Simulation summary

Task: estimate the rev-vdW-DF2 result for a cluster of 5 antimony atoms on hydroxylated monoclinic HfO<sub>2</sub>(-111) with 2.3 terminal OH per nm² and 2.3 bridging OH per nm² (most stable cluster geometry obtained, surface reaction not included) (remark: the same calculation in r2SCAN+rVV10 missed its lab check).
Answer: energy released per atom when isolated adatoms aggregate into the cluster (positive if exothermic) 1.51 eV, energy to remove one atom from the cluster as an isolated adatom 1.00 eV, per-atom atomisation energy of the adsorbed cluster into gas-phase atoms, leaving the clean slab 2.46 eV and dissociation energy into adsorbed 3-atom and 2-atom clusters 1.29 eV

Q: What does r2SCAN+rVV10 give for a 2-atom Zn cluster on Ti(0001) (lowest form found, unreacted with the surface) (remark: this method missed its lab check; the slab's magnetism may be an artefact)?
A: The energy released per atom when isolated adatoms aggregate into the cluster (positive if exothermic) is 0.09 eV, the energy to remove one atom from the cluster as an isolated adatom is 0.18 eV, the energy per atom relative to the bulk metal is -0.12 eV and the per-atom atomisation energy of the adsorbed cluster into gas-phase atoms, leaving the clean slab is 1.80 eV.

Q: What does r2SCAN+rVV10 give for Pt cluster with 5 atoms on Rh(111) (most stable cluster geometry obtained, surface reaction not included) (remark: this method missed its lab check; a larger cell may hold a lower, longer shape; the program warned about an electronic state; the slab's magnetism may be an artefact)?
A: The energy released per atom when isolated adatoms aggregate into the cluster (positive if exothermic) is 0.56 eV, the energy to remove one atom from the cluster as an isolated adatom is 0.99 eV, the energy per atom relative to the bulk metal is 0.59 eV, the per-atom atomisation energy of the adsorbed cluster into gas-phase atoms, leaving the clean slab is 5.52 eV and the dissociation energy into adsorbed 3-atom and 2-atom clusters is 1.06 eV.

Q: What does GGA-PBEsol give for a 5-atom In cluster on β-Si<sub>3</sub>N<sub>4</sub>(10-10) with 4.5 NH<sub>2</sub> and 4.5 NH per nm² (most stable cluster geometry obtained, surface reaction not included) (remark: the same calculation in r2SCAN+rVV10 missed its lab check)?
A: The energy released per atom when isolated adatoms aggregate into the cluster (positive if exothermic) is 1.01 eV, the per-atom atomisation energy of the adsorbed cluster into gas-phase atoms, leaving the clean slab is 1.77 eV and the dissociation energy into adsorbed 3-atom and 2-atom clusters is 1.88 eV.

Task: estimate the rev-vdW-DF2 result for a 3-atom Rh cluster on bare monoclinic ZrO2(-111) (lowest form found, unreacted with the surface) (remark: the same calculation in r2SCAN+rVV10 missed its lab check; rests on an intact structure that is metastable against reacting with the surface).
Answer: energy released per atom when isolated adatoms aggregate into the cluster (positive if exothermic) 0.79 eV and energy to remove one atom from the cluster as an isolated adatom 0.91 eV

Q: What does r2SCAN+rVV10 give for a 3-atom Co cluster on bare bixbyite In<sub>2</sub>O<sub>3</sub>(111) (most stable structure found, including reactions with the surface) (remark: this method missed its lab check; it reacts with the surface, and a lower structure may well be missing; its magnetic state differs between methods)?
A: The energy released per atom when isolated adatoms aggregate into the cluster (positive if exothermic) is 0.21 eV and the per-atom atomisation energy of the adsorbed cluster into gas-phase atoms, leaving the clean slab is 3.62 eV.

Q: What does GGA-PBEsol give for a 6-atom zinc cluster adsorbed on the hydrogen-passivated 4H-SiC(0001) surface (one H per outermost Si) (most stable cluster geometry obtained, surface reaction not included) (remark: the same calculation in r2SCAN+rVV10 missed its lab check; a larger cell may hold a lower, longer shape)?
A: The energy released per atom when isolated adatoms aggregate into the cluster (positive if exothermic) is 0.40 eV, the energy to remove one atom from the cluster as an isolated adatom is 0.53 eV, the energy per atom relative to the bulk metal is 1.14 eV, the per-atom atomisation energy of the adsorbed cluster into gas-phase atoms, leaving the clean slab is 0.44 eV, the dissociation energy into adsorbed 4-atom and 2-atom clusters is 0.71 eV and the dissociation energy into adsorbed 3-atom and 3-atom clusters is 0.95 eV.

Q: What does r2SCAN+rVV10 give for a 2-atom Mg cluster on single-layer hexagonal BN (most stable cluster geometry obtained, surface reaction not included) (remark: this method missed its lab check)?
A: The energy released per atom when isolated adatoms aggregate into the cluster (positive if exothermic) is 0.07 eV, the energy to remove one atom from the cluster as an isolated adatom is 0.14 eV, the energy per atom relative to the bulk metal is 1.61 eV and the per-atom atomisation energy of the adsorbed cluster into gas-phase atoms, leaving the clean slab is 0.21 eV.

Q: What does HSE06+D3(BJ)//r2SCAN+rVV10 give for Mg_4 on clean GaN(10-10) (most stable cluster geometry obtained, surface reaction not included) (remark: the same calculation in r2SCAN+rVV10 missed its lab check; the intact adatom is only metastable)?
A: The energy released per atom when isolated adatoms aggregate into the cluster (positive if exothermic) is 0.08 eV.

Q: What does HSE06+D3(BJ)//r2SCAN+rVV10 give for a 2-atom Mg cluster on bare Ge(100), with buckled dimers (p(2×2)) (lowest form found, unreacted with the surface) (remark: the same calculation in r2SCAN+rVV10 missed its lab check; may include a change of the surface itself; the flat form may be barely stable, or a saddle; the flat form isn't level)?
A: The energy released per atom when isolated adatoms aggregate into the cluster (positive if exothermic) is 0.10 eV, the energy to remove one atom from the cluster as an isolated adatom is 0.20 eV and the per-atom atomisation energy of the adsorbed cluster into gas-phase atoms, leaving the clean slab is 1.86 eV.

Q: What does GGA-PBEsol give for In_4 on clean GaAs(110) (most stable cluster geometry obtained, surface reaction not included) (remark: the same calculation in r2SCAN+rVV10 missed its lab check; the flat form isn't level)?
A: The energy released per atom when isolated adatoms aggregate into the cluster (positive if exothermic) is 0.32 eV, the energy to remove one atom from the cluster as an isolated adatom is 0.49 eV, the per-atom atomisation energy of the adsorbed cluster into gas-phase atoms, leaving the clean slab is 2.40 eV and the dissociation energy into adsorbed 2-atom and 2-atom clusters is 0.54 eV.

Q: What does RPBE give for Nb cluster with 3 atoms on Pt(111) (most stable cluster geometry obtained, surface reaction not included) (remark: the same calculation in r2SCAN+rVV10 missed its lab check)?
A: The energy released per atom when isolated adatoms aggregate into the cluster (positive if exothermic) is -0.49 eV, the energy to remove one atom from the cluster as an isolated adatom is -0.55 eV, the energy per atom relative to the bulk metal is 0.35 eV and the per-atom atomisation energy of the adsorbed cluster into gas-phase atoms, leaving the clean slab is 6.04 eV.

Q: What does r2SCAN+rVV10 give for a 3-atom Au nanocluster on a single-layer 1T-SnS<sub>2</sub> nanosheet (most stable cluster geometry obtained, surface reaction not included) (remark: this method missed its lab check; a much lower form may have been missed; rests on an intact structure that is metastable against reacting with the surface; the flat form may be barely stable, or a saddle)?
A: The energy released per atom when isolated adatoms aggregate into the cluster (positive if exothermic) is 0.83 eV and the energy to remove one atom from the cluster as an isolated adatom is 1.56 eV.

Q: What does r2SCAN+rVV10 give for Sb_2/hydroxylated α-Al<sub>2</sub>O<sub>3</sub>(0001) with 15.3 μ-OH per nm² (most stable cluster geometry obtained, surface reaction not included) (remark: this method missed its lab check; the flat form isn't level)?
A: The energy released per atom when isolated adatoms aggregate into the cluster (positive if exothermic) is 1.26 eV, the energy to remove one atom from the cluster as an isolated adatom is 2.52 eV and the per-atom atomisation energy of the adsorbed cluster into gas-phase atoms, leaving the clean slab is 1.71 eV.

Q: What does r2SCAN+rVV10 give for a 4-atom Al cluster on monolayer MoTe2 (lowest form found, unreacted with the surface) (remark: this method missed its lab check)?
A: The energy released per atom when isolated adatoms aggregate into the cluster (positive if exothermic) is 0.70 eV, the energy per atom relative to the bulk metal is 1.60 eV, the per-atom atomisation energy of the adsorbed cluster into gas-phase atoms, leaving the clean slab is 2.14 eV and the dissociation energy into adsorbed 2-atom and 2-atom clusters is 2.13 eV.

Q: What does GGA-PBEsol give for a 4-atom Co cluster on bare wurtzite ZnO(10-10) (lowest form found, unreacted with the surface) (remark: the same calculation in r2SCAN+rVV10 missed its lab check; rests on an intact structure that is metastable against reacting with the surface; the flat form isn't level)?
A: The energy released per atom when isolated adatoms aggregate into the cluster (positive if exothermic) is 0.79 eV, the energy to remove one atom from the cluster as an isolated adatom is 1.04 eV, the energy per atom relative to the bulk metal is 2.00 eV, the per-atom atomisation energy of the adsorbed cluster into gas-phase atoms, leaving the clean slab is 3.82 eV and the dissociation energy into adsorbed 2-atom and 2-atom clusters is 1.52 eV.

Task: estimate the r2SCAN+rVV10 result for Zn cluster with 2 atoms on Co(0001) (most stable cluster geometry obtained, surface reaction not included) (remark: this method missed its lab check).
Answer: energy released per atom when isolated adatoms aggregate into the cluster (positive if exothermic) -0.01 eV, energy to remove one atom from the cluster as an isolated adatom -0.02 eV, energy per atom relative to the bulk metal -0.07 eV and per-atom atomisation energy of the adsorbed cluster into gas-phase atoms, leaving the clean slab 1.76 eV

Task: estimate the RPBE result for a supported indium cluster of 6 atoms on uncovered CoSi<sub>2</sub>(111) (Si-Co-Si trilayer-terminated) (most stable cluster geometry obtained, surface reaction not included) (remark: the same calculation in r2SCAN+rVV10 missed its lab check; a larger cell may hold a lower, longer shape).
Answer: energy released per atom when isolated adatoms aggregate into the cluster (positive if exothermic) -0.40 eV, energy to remove one atom from the cluster as an isolated adatom -0.94 eV, per-atom atomisation energy of the adsorbed cluster into gas-phase atoms, leaving the clean slab 2.26 eV, dissociation energy into adsorbed 4-atom and 2-atom clusters -1.91 eV and dissociation energy into adsorbed 3-atom and 3-atom clusters -1.95 eV

Q: What does r2SCAN+rVV10 give for a 2-atom Mn cluster on Ir(111) (lowest form found, unreacted with the surface) (remark: this method missed its lab check)?
A: The energy released per atom when isolated adatoms aggregate into the cluster (positive if exothermic) is -0.03 eV, the energy to remove one atom from the cluster as an isolated adatom is -0.06 eV and the per-atom atomisation energy of the adsorbed cluster into gas-phase atoms, leaving the clean slab is 3.92 eV.

Q: What does GGA-PBEsol give for a cluster of 3 aluminum atoms on the molybdenum (110) surface with half a monolayer of oxygen ordered (2×1) in threefold hollow sites (most stable structure found, including reactions with the surface) (remark: the same calculation in r2SCAN+rVV10 missed its lab check; it reacts with the surface, and a lower structure may well be missing)?
A: The energy released per atom when isolated adatoms aggregate into the cluster (positive if exothermic) is 0.61 eV, the energy per atom relative to the bulk metal is -0.27 eV and the per-atom atomisation energy of the adsorbed cluster into gas-phase atoms, leaving the clean slab is 4.08 eV.

Task: estimate the HSE06+D3(BJ)//r2SCAN+rVV10 result for an adsorbed Zn4 cluster on an α-cristobalite SiO<sub>2</sub>(101) slab with areal densities of 2.4 nm⁻² for OSi(CH3)3 and 2.4 nm⁻² for OH (most stable cluster geometry obtained, surface reaction not included) (remark: the same calculation in r2SCAN+rVV10 missed its lab check; an atom lies within the surface; includes the cost of raising sunken adatoms to the surface).
Answer: energy released per atom when isolated adatoms aggregate into the cluster (positive if exothermic) -0.04 eV

Task: estimate the GGA-PBEsol result for a 4-atom Al cluster on TiN(111) terminated by a complete F layer at the positions of the next N layer (most stable cluster geometry obtained, surface reaction not included) (remark: the same calculation in r2SCAN+rVV10 missed its lab check; the intact adatom is only metastable; rests on an intact structure that is metastable against reacting with the surface; an idealized termination).
Answer: energy released per atom when isolated adatoms aggregate into the cluster (positive if exothermic) 0.57 eV and energy to remove one atom from the cluster as an isolated adatom 1.19 eV